{"formula": "PdSeS", "sg": "#19", "xc": "r2SCAN+rVV10", "heat of formation [eV atom⁻¹]": -0.32}
{"formula": "ReMnCo2", "sg": "Cmcm", "xc": "r²SCAN", "maximum on-site magnetic moment [Bohr magnetons]": 3.52, "saturation magnetic polarisation Js [T]": 1.66, "unsigned degree of spin polarisation at EF [%]": 30, "lowest energy among non-FM spin configurations, referenced to FM [meV per magnetic atom]": 41}